Simulation summary

According to PBE force theorem, mean field, β-NaFeO2 (transition: Néel) has a MFA Néel temperature from force-theorem J_ij of 2328 K.
According to PBE force theorem, mean field, monoclinic Li2TcI6 (C2/m) (transition: Néel) has a MFA Néel temperature from force-theorem J_ij of 78 K.
At the PBE force theorem, mean field level, tetragonal MgNiO2 (P4/mmm) (transition: Néel) shows a MFA Néel temperature from force-theorem J_ij of 879 K.
At the PBE force theorem, mean field level, orthorhombic VBr2 (Pnn2) (transition: Néel) shows a MFA Néel temperature from force-theorem J_ij of 543 K.
At the PBE force theorem, mean field level, trigonal CsCoFeO4 (P312) (transition: Néel) shows a MFA Néel temperature from force-theorem J_ij of 2631 K.
According to PBE force theorem, mean field, tetragonal CrF2 (I4/mcm) (transition: Néel) has a MFA Néel temperature from force-theorem J_ij of 862 K.
According to PBE force theorem, mean field, hexagonal FeGe (P6/mmm) (transition: Néel) has a MFA Néel temperature from force-theorem J_ij of 803 K.
According to PBE force theorem, mean field, tetragonal Fe2Ga9 (I4/mmm) (transition: Néel) has a MFA Néel temperature from force-theorem J_ij of 332 K.
According to PBE force theorem, mean field, cubic perovskite TlMnCl3 (transition: Néel) has a MFA Néel temperature from force-theorem J_ij of 651 K.
At the PBE force theorem, mean field level, orthorhombic KLaTc2O6 (Pmma) (transition: Néel) shows a MFA Néel temperature from force-theorem J_ij of 1114 K.